With r²SCAN+rVV10, we obtain for a (112̄0)-oriented CdGa₄Sb₄Se surface (space group R3m, rhombohedral) an IP of 4.92 eV.

Calculations on a (112̄0)-oriented KGaAl₂SnP₄ surface (space group P3m1, trigonal) with r²SCAN+rVV10 yield an IP of 4.09 eV.

With r²SCAN+rVV10, we obtain for a (001)-oriented PbS surface (space group P4/ncc, tetragonal) an IP of 4.74 eV. Experiment gives PbS (Fm-3m) an ionisation energy of 5 eV (photoemission threshold).

Calculations on the (101) surface of Cd4SiAs4 (space group I41/amd) with r²SCAN+rVV10 yield an IP of 4.56 eV.

Calculations on the (100) surface of BaTi6O13 (space group P-1) with r2SCAN yield an IP of 7.37 eV.

With r2SCAN, we obtain for the (21-31) surface of Lu3InO6 (space group R-3) an IP of 5.11 eV.

Calculations on a (100)-oriented TlCuO surface (space group Pnma, orthorhombic) with r2SCAN yield an IP of 4.11 eV.

With r²SCAN+rVV10, we obtain for the (001) surface of PoSe3 (space group P2/m) an IP of 6.05 eV.